DFT results

* RuNiSi (F-43m, No. 216), with the lattice vectors of CoNiSi: WC largest spin moment on one atom 0.000 μB